DFT results

Calculations on anti-NiAs-type NbN with HSEsol yield a density of states within about 0.4 eV of the Fermi level of 0.144 states/eV per atom. Calculations on a niobium atom occupying a chromium lattice site in CrPt₆In (P4/mmm) (1-in-4 replacement) with r²SCAN yield a density of states within about 0.4 eV of the Fermi level of 0.757 states/eV per atom, a spin polarisation near the Fermi level of 31.24 %, a net spin moment of the cell of 9.529 μB and a largest spin moment on one atom of 3.199 μB. With MS2, we obtain for an indium atom occupying a silicon lattice site in VCrIrSi (F-43m) (25% In doping) a density of states within about 0.4 eV of the Fermi level of 0.497 states/eV per atom. With HSEsol, we obtain for a neutral tungsten-on-niobium antisite in NbW₃ (P4₂/mmc) (simulation box of 32 atoms) a density of states within about 0.4 eV of the Fermi level of 0.507 states/eV per atom. With HSE, we obtain for Sc₃Ir₆AlGa₂₀ (C2) a density of states within about 0.4 eV of the Fermi level of 0.355 states/eV per atom. With r²SCAN, we obtain for YWO4 (C2/c) a density of states within about 0.4 eV of the Fermi level of 0.431 states/eV per atom. Calculations on a neutral Fe-on-Mn antisite in MnFeGa (I4mm) (27-atom cell) with r²SCAN yield a density of states within about 0.4 eV of the Fermi level of 1.003 states/eV per atom, a spin polarisation near the Fermi level of -23.18 %, a net spin moment of the cell of 41.64 μB and a largest spin moment on one atom of 2.761 μB. With GGA-PBEsol, we obtain for a nickel atom occupying a copper lattice site (6-fold site) in SrPtCu₄ (P-6m2) (1-in-24 replacement) a density of states within about 0.4 eV of the Fermi level of 0.324 states/eV per atom.